| Compound | Space group | Functional | Remark | Energy relative to the composition-weighted average of AuTe2Cl and AuTe2Br in their Cm forms [meV per atom] |
|---|---|---|---|---|
| Au3Te6Br2Cl | P1 | revPBE0+SOC | doubtful: it includes the strain energy of another functional's geometry | 0.791 |